Calculated properties

DFT (r2SCAN) predicts that CoFeAlS4 [P4122] has an n-type DOS effective mass of 4.8 m0, an effective density of states at the conduction band edge at room temperature of 2.7e+20 cm⁻³, an energy difference from the first conduction band to the next with the same spin of 0.00 eV, a mh* of 6.7 m0, a hole DOS mass mdh of 7.4 m0 and an effective density of states for holes at room temperature of 5e+20 cm⁻³.

DFT (r2SCAN) gives RbCaP3O9 [P-6c2] an n-type DOS effective mass of 0.54 m0, an effective density of states at the conduction band edge at room temperature of 9.9e+18 cm⁻³, an energy separation to the next conduction band of 1.10 eV, a mh* of 4.6 m0, a hole DOS mass mdh of 9.1 m0 and an effective density of states for holes at room temperature of 6.9e+20 cm⁻³.

r2SCAN+rVV10 gives YIn₃Br₆ [P2₁/c] an n-type DOS effective mass of 2.3 m0, an effective density of states at the conduction band edge at room temperature of 9e+19 cm⁻³, an energy separation to the next conduction band of 0.00 eV, a mh* of 1.9 m0, a hole DOS mass mdh of 4.0 m0 and an effective density of states for holes at room temperature of 2e+20 cm⁻³.

r2SCAN+U+rVV10 predicts that CsMn₂SnBr₈ [P-3] has an n-type DOS effective mass of 0.23 m0, an effective density of states at the conduction band edge at room temperature of 2.8e+18 cm⁻³, an energy difference from the first conduction band to the next with the same spin of 3.42 eV, an energy separation to the opposite-spin conduction band minimum of 2.92 eV, a mh* of 6.3 m0 and a hole DOS mass mdh of 8.3 m0.

r2SCAN+rVV10 gives K₂HgBr₂Cl₂ [Pbam] an n-type DOS effective mass of 0.49 m0, an effective density of states at the conduction band edge at room temperature of 8.7e+18 cm⁻³, an energy separation to the next conduction band of 0.55 eV, a mh* of 3.1 m0, a hole DOS mass mdh of 9.3 m0 and an effective density of states for holes at room temperature of 7.2e+20 cm⁻³.

DFT (r2SCAN) predicts that KSb₃O₄Br₂ [Amm2] has an n-type DOS effective mass of 0.91 m0, an effective density of states at the conduction band edge at room temperature of 2.2e+19 cm⁻³, an energy separation to the next conduction band of 0.81 eV, a mh* of 1.6 m0, a hole DOS mass mdh of 5.2 m0 and an effective density of states for holes at room temperature of 3e+20 cm⁻³.

r2SCAN+U predicts that MgMn3F8 [Pm-3m] has an n-type DOS effective mass of 0.50 m0, an effective density of states at the conduction band edge at room temperature of 8.9e+18 cm⁻³, an energy difference from the first conduction band to the next with the same spin of 1.15 eV, a mh* of 10 m0, a hole DOS mass mdh of 8.0 m0 and an effective density of states for holes at room temperature of 5.6e+20 cm⁻³.

r2SCAN+U predicts that double perovskite Ca₂CoTeO₆ has an n-type DOS effective mass of 0.54 m0, an effective density of states at the conduction band edge at room temperature of 9.9e+18 cm⁻³, an energy difference from the first conduction band to the next with the same spin of 0.48 eV, a mh* of 3.0 m0, a hole DOS mass mdh of 3.0 m0 and an effective density of states for holes at room temperature of 1.3e+20 cm⁻³.

r2SCAN+rVV10 predicts that LaSb₃Se₆ [P2₁/m] has an n-type DOS effective mass of 0.57 m0, an effective density of states at the conduction band edge at room temperature of 1.1e+19 cm⁻³, an energy separation to the next conduction band of 0.23 eV, a mh* of 1.2 m0, a hole DOS mass mdh of 1.5 m0 and an effective density of states for holes at room temperature of 4.8e+19 cm⁻³.

DFT (r2SCAN) gives RbCdAsO4 [R-3] an n-type DOS effective mass of 0.45 m0, an effective density of states at the conduction band edge at room temperature of 7.6e+18 cm⁻³, an energy separation to the next conduction band of 2.06 eV, a mh* of 7.3 m0, a hole DOS mass mdh of 9.4 m0 and an effective density of states for holes at room temperature of 7.2e+20 cm⁻³.

r2SCAN+U gives SrCrF₅ [C2/c] an n-type DOS effective mass of 7.2 m0, an effective density of states at the conduction band edge at room temperature of 4.9e+20 cm⁻³, an energy difference from the first conduction band to the next with the same spin of 0.91 eV, a mh* of 30 m0, a hole DOS mass mdh of 20 m0 and an effective density of states for holes at room temperature of 2.2e+21 cm⁻³.

r2SCAN+rVV10 predicts that KLaPo₂ [R-3m] has an n-type DOS effective mass of 1.5 m0, an effective density of states at the conduction band edge at room temperature of 4.4e+19 cm⁻³, an energy separation to the next conduction band of 0.79 eV, a mh* of 0.68 m0, a hole DOS mass mdh of 1.2 m0 and an effective density of states for holes at room temperature of 3.3e+19 cm⁻³.

r2SCAN+rVV10 gives Cd₄TeSe₂S [I-42m] an n-type DOS effective mass of 0.11 m0, an effective density of states at the conduction band edge at room temperature of 8.6e+17 cm⁻³, an energy separation to the next conduction band of 2.09 eV, a mh* of 0.74 m0, a hole DOS mass mdh of 0.94 m0 and an effective density of states for holes at room temperature of 2.3e+19 cm⁻³.

r2SCAN+rVV10 gives Cs₃P₇ [P4₁] an n-type DOS effective mass of 1.8 m0, an effective density of states at the conduction band edge at room temperature of 6.3e+19 cm⁻³, an energy separation to the next conduction band of 0.00 eV, a mh* of 12 m0, a hole DOS mass mdh of 11 m0 and an effective density of states for holes at room temperature of 9.5e+20 cm⁻³.

r2SCAN+rVV10 predicts that C16H20N2O2 [P1] has an n-type DOS effective mass of 9.6 m0, an effective density of states at the conduction band edge at room temperature of 7.5e+20 cm⁻³, an energy separation to the next conduction band of 0.01 eV, a mh* of 20 m0, a hole DOS mass mdh of 9.7 m0 and an effective density of states for holes at room temperature of 7.5e+20 cm⁻³.

DFT (r2SCAN) predicts that Sm₂SnS₅ [Pbam] has an n-type DOS effective mass of 0.22 m0, an effective density of states at the conduction band edge at room temperature of 2.6e+18 cm⁻³, an energy separation to the next conduction band of 1.08 eV, a mh* of 1.0 m0, a hole DOS mass mdh of 1.6 m0 and an effective density of states for holes at room temperature of 5.1e+19 cm⁻³.

r2SCAN+U predicts that Rb3CrF7 [P4/mbm] has an n-type DOS effective mass of 16 m0, an effective density of states at the conduction band edge at room temperature of 1.5e+21 cm⁻³, an energy difference from the first conduction band to the next with the same spin of 1.43 eV, a mh* of 6.0 m0, a hole DOS mass mdh of 27 m0 and an effective density of states for holes at room temperature of 3.5e+21 cm⁻³.

r2SCAN+rVV10 predicts that C17H20Br2O [P21] has an n-type DOS effective mass of 18 m0, an effective density of states at the conduction band edge at room temperature of 1.9e+21 cm⁻³, an energy separation to the next conduction band of 0.00 eV, a mh* of 4.1 m0, a hole DOS mass mdh of 6.9 m0 and an effective density of states for holes at room temperature of 4.6e+20 cm⁻³.

DFT (r2SCAN) gives LiAgHfCl6 [P-31c] an n-type DOS effective mass of 2.1 m0, an effective density of states at the conduction band edge at room temperature of 7.4e+19 cm⁻³, an energy separation to the next conduction band of 0.19 eV, a mh* of 1.9 m0, a hole DOS mass mdh of 4.5 m0 and an effective density of states for holes at room temperature of 2.4e+20 cm⁻³.

r2SCAN+U gives Rb2MnSnO4 [I-4] an n-type DOS effective mass of 0.40 m0, an effective density of states at the conduction band edge at room temperature of 6.4e+18 cm⁻³, an energy difference from the first conduction band to the next with the same spin of 1.69 eV, a mh* of 9.3 m0, a hole DOS mass mdh of 8.0 m0 and an effective density of states for holes at room temperature of 5.7e+20 cm⁻³.

DFT (r2SCAN) gives 1212-type TlSr₂YCu₂O₇ an n-type DOS effective mass of 3.0 m0, an effective density of states at the conduction band edge at room temperature of 1.3e+20 cm⁻³, an energy difference from the first conduction band to the next with the same spin of 0.00 eV, a mh* of 0.56 m0, a hole DOS mass mdh of 3.1 m0 and an effective density of states for holes at room temperature of 1.4e+20 cm⁻³.

r2SCAN+U gives K3Ca2UO6 [C2/m] an n-type DOS effective mass of 10 m0, an effective density of states at the conduction band edge at room temperature of 8.4e+20 cm⁻³, an energy difference from the first conduction band to the next with the same spin of 0.00 eV, an energy separation to the opposite-spin conduction band minimum of 0.12 eV, a hole DOS mass mdh of 27 m0 and an effective density of states for holes at room temperature of 3.4e+21 cm⁻³.

r2SCAN+U gives Ca4Mn4O11 [P21] an n-type DOS effective mass of 1.4 m0, an effective density of states at the conduction band edge at room temperature of 4.1e+19 cm⁻³, an energy difference from the first conduction band to the next with the same spin of 0.06 eV, a mh* of 16 m0, a hole DOS mass mdh of 13 m0 and an effective density of states for holes at room temperature of 1.2e+21 cm⁻³.

r2SCAN+rVV10 predicts that Na₂CaMgBi₂ [Pmc2₁] has an n-type DOS effective mass of 0.071 m0, an effective density of states at the conduction band edge at room temperature of 4.8e+17 cm⁻³, an energy separation to the next conduction band of 0.73 eV, a mh* of 0.29 m0, a hole DOS mass mdh of 0.54 m0 and an effective density of states for holes at room temperature of 1e+19 cm⁻³.